Computed values

## NaLaHfZrO6 (space group I-4, no. 82)
MACE-MPA-0+D3(BJ) (machine-learned potential) results
remark: doubtful: the cell and its end members may not have kept one structure
E_mix (ref. NaLaHf2O6 and NaLaZr2O6, both I-42m): 0.372 meV per atom